Computed values

## trigonal LuS2Sc (P-3m1, no. 164)
r²SCAN results
mean atomic volume: 18.7 Å^3/atom

## trigonal C5Si4Ta (P3m1, no. 156)
PET-MAD-S 1.6 (machine-learned potential) results
E_form: -0.21 eV/atom